Simulation summary

r2SCAN predicts that the titanium molybdenum boride TiMoB2 in Amm2, orthorhombic has a ⟨V_Bader⟩(Ti) of 8.6 Å3, a ⟨V_Bader⟩(Mo) of 14.0 Å3 and a ⟨V_Bader⟩(B) of 9.2 Å3.
r2SCAN gives Th2ZrB6C3 in P6/mmm, hexagonal a ⟨V_Bader⟩(Th) of 18.7 Å3, a ⟨V_Bader⟩(Zr) of 13.1 Å3, a ⟨V_Bader⟩(B) of 7.8 Å3 and a ⟨V_Bader⟩(C) of 13.2 Å3.
r2SCAN predicts that Pu2C3-type Y2C3 has a ⟨V_Bader⟩(Y) of 14.5 Å3 and a ⟨V_Bader⟩(C) of 13.7 Å3.
r2SCAN+rVV10 predicts that La6P3TeS2 in C2/m has a ⟨V_Bader⟩(La) of 22.9 Å3, a ⟨V_Bader⟩(P) of 32.2 Å3, a ⟨V_Bader⟩(Te) of 39.1 Å3 and a ⟨V_Bader⟩(S) of 30.9 Å3.
r2SCAN gives Ba2Pt6SiB in R-3m a ⟨V_Bader⟩(Ba) of 22.7 Å3, a ⟨V_Bader⟩(Pt) of 21.2 Å3, a ⟨V_Bader⟩(Si) of 11.7 Å3 and a ⟨V_Bader⟩(B) of 7.0 Å3.
r2SCAN gives the cesium potassium rhodium hydride Cs2KRhH6 in Fm-3m, cubic a ⟨V_Bader⟩(Cs) of 35.9 Å3, a ⟨V_Bader⟩(K) of 21.8 Å3, a ⟨V_Bader⟩(Rh) of 18.2 Å3 and a ⟨V_Bader⟩(H) of 10.2 Å3.
r2SCAN gives the Mg-Pd-Pt compound Mg2Pd5Pt4 in P-1, triclinic a ⟨V_Bader⟩(Mg) of 5.2 Å3, a ⟨V_Bader⟩(Pd) of 16.4 Å3 and a ⟨V_Bader⟩(Pt) of 18.7 Å3.
r2SCAN+rVV10 predicts that C9H10BrNO4S in P-1, triclinic has a ⟨V_Bader⟩(C) of 9.6 Å3, a ⟨V_Bader⟩(H) of 5.8 Å3, a ⟨V_Bader⟩(O) of 16.8 Å3, a ⟨V_Bader⟩(N) of 13.4 Å3, a ⟨V_Bader⟩(S) of 5.6 Å3 and a ⟨V_Bader⟩(Br) of 39.0 Å3.
r2SCAN gives the Zr-Fe-Au compound Zr2FeAu in P4/mmm, tetragonal a ⟨V_Bader⟩(Zr) of 15.0 Å3, a ⟨V_Bader⟩(Fe) of 18.6 Å3 and a ⟨V_Bader⟩(Au) of 25.0 Å3.
r2SCAN gives the lithium antimonide Li2Sb in P-62c, hexagonal a ⟨V_Bader⟩(Li) of 4.0 Å3 and a ⟨V_Bader⟩(Sb) of 51.3 Å3.
r2SCAN predicts that the scandium nickel silicide ScNi4Si in Cmmm, orthorhombic has a ⟨V_Bader⟩(Sc) of 10.6 Å3, a ⟨V_Bader⟩(Ni) of 12.9 Å3 and a ⟨V_Bader⟩(Si) of 12.8 Å3.
r2SCAN gives Ba2CaMg16 in R3m a ⟨V_Bader⟩(Ba) of 32.6 Å3, a ⟨V_Bader⟩(Ca) of 17.5 Å3 and a ⟨V_Bader⟩(Mg) of 27.5 Å3.
r2SCAN gives the hafnium zinc carbide Hf3ZnC2 in P63/mmc, hexagonal a ⟨V_Bader⟩(Hf) of 13.0 Å3, a ⟨V_Bader⟩(Zn) of 23.6 Å3 and a ⟨V_Bader⟩(C) of 13.9 Å3.
r2SCAN gives Mg8Rh4B in Fd-3m a ⟨V_Bader⟩(Mg) of 7.2 Å3, a ⟨V_Bader⟩(Rh) of 39.6 Å3 and a ⟨V_Bader⟩(B) of 7.7 Å3.
r2SCAN gives CaAgAuGa2 in Imm2 a ⟨V_Bader⟩(Ca) of 14.6 Å3, a ⟨V_Bader⟩(Ag) of 21.5 Å3, a ⟨V_Bader⟩(Au) of 28.1 Å3 and a ⟨V_Bader⟩(Ga) of 19.2 Å3.
r2SCAN predicts that the Mn-Pt-Zn compound MnPt2Zn in I4/mmm, tetragonal has a ⟨V_Bader⟩(Mn) of 9.9 Å3, a ⟨V_Bader⟩(Pt) of 18.7 Å3 and a ⟨V_Bader⟩(Zn) of 10.5 Å3.
r2SCAN gives the Ca-Pd-Cu compound Ca3Pd3Cu in Cmcm, orthorhombic a ⟨V_Bader⟩(Ca) of 14.6 Å3, a ⟨V_Bader⟩(Pd) of 28.9 Å3 and a ⟨V_Bader⟩(Cu) of 19.9 Å3.
r2SCAN predicts that the barium tantalum oxide Ba3TaO6 in C2/m, monoclinic has a ⟨V_Bader⟩(Ba) of 24.3 Å3, a ⟨V_Bader⟩(Ta) of 9.0 Å3 and a ⟨V_Bader⟩(O) of 15.5 Å3.
r2SCAN predicts that the Cr-Pd-Sn compound CrPd12Sn3 in P4/mmm, tetragonal has a ⟨V_Bader⟩(Cr) of 11.0 Å3, a ⟨V_Bader⟩(Pd) of 16.2 Å3 and a ⟨V_Bader⟩(Sn) of 15.4 Å3.
r2SCAN+U gives BiCuF6 in Fm-3m a ⟨V_Bader⟩(Bi) of 16.6 Å3, a ⟨V_Bader⟩(Cu) of 7.2 Å3 and a ⟨V_Bader⟩(F) of 16.3 Å3.
r2SCAN+rVV10 predicts that the cesium protactinium platinum antimonide CsPaPt2Sb2 in P-3m1, trigonal has a ⟨V_Bader⟩(Cs) of 39.0 Å3, a ⟨V_Bader⟩(Pa) of 19.9 Å3, a ⟨V_Bader⟩(Pt) of 26.4 Å3 and a ⟨V_Bader⟩(Sb) of 30.1 Å3.
r2SCAN gives KBi2SbO6 in R3 a ⟨V_Bader⟩(K) of 17.6 Å3, a ⟨V_Bader⟩(Bi) of 19.6 Å3, a ⟨V_Bader⟩(Sb) of 9.6 Å3 and a ⟨V_Bader⟩(O) of 15.2 Å3.
r2SCAN gives the Ti-Nb compound Ti3Nb in Pmmn, orthorhombic a ⟨V_Bader⟩(Ti) of 14.3 Å3 and a ⟨V_Bader⟩(Nb) of 26.7 Å3.
r2SCAN+rVV10 predicts that the francium tin chloride Fr2SnCl6 in Fm-3m, cubic has a ⟨V_Bader⟩(Fr) of 40.0 Å3, a ⟨V_Bader⟩(Sn) of 12.4 Å3 and a ⟨V_Bader⟩(Cl) of 31.6 Å3.
r2SCAN gives WBe22 in Fd-3m a ⟨V_Bader⟩(W) of 57.4 Å3 and a ⟨V_Bader⟩(Be) of 3.8 Å3.
r2SCAN gives the Sr-Au-Al compound SrAu3Al2 in Pnma, orthorhombic a ⟨V_Bader⟩(Sr) of 20.0 Å3, a ⟨V_Bader⟩(Au) of 30.2 Å3 and a ⟨V_Bader⟩(Al) of 7.5 Å3.
r2SCAN gives TiNbAl6 in P4/mmm a ⟨V_Bader⟩(Ti) of 12.1 Å3, a ⟨V_Bader⟩(Nb) of 20.5 Å3 and a ⟨V_Bader⟩(Al) of 15.5 Å3.
r2SCAN predicts that Bi3TeO7 in C2221, orthorhombic has a ⟨V_Bader⟩(Bi) of 18.6 Å3, a ⟨V_Bader⟩(Te) of 11.2 Å3 and a ⟨V_Bader⟩(O) of 14.5 Å3.
r2SCAN predicts that the titanium rhodium silicide TiRhSi in Pnma, orthorhombic has a ⟨V_Bader⟩(Ti) of 10.1 Å3, a ⟨V_Bader⟩(Rh) of 18.8 Å3 and a ⟨V_Bader⟩(Si) of 14.0 Å3.
r2SCAN+rVV10 gives the cesium thorium selenide Cs2Th2Se5 in Cmce, orthorhombic a ⟨V_Bader⟩(Cs) of 38.3 Å3, a ⟨V_Bader⟩(Th) of 21.5 Å3 and a ⟨V_Bader⟩(Se) of 34.2 Å3.
r2SCAN+rVV10 predicts that the bismuth indium tin chloride BiInSnCl6 in P-31c, trigonal has a ⟨V_Bader⟩(Bi) of 20.4 Å3, a ⟨V_Bader⟩(In) of 31.2 Å3, a ⟨V_Bader⟩(Sn) of 22.7 Å3 and a ⟨V_Bader⟩(Cl) of 35.0 Å3.
r2SCAN+rVV10 predicts that the strontium bismuth tantalum oxide SrBi2Ta2O9 in Cmc21, orthorhombic has a ⟨V_Bader⟩(Sr) of 14.8 Å3, a ⟨V_Bader⟩(Bi) of 25.2 Å3, a ⟨V_Bader⟩(Ta) of 9.0 Å3 and a ⟨V_Bader⟩(O) of 15.6 Å3.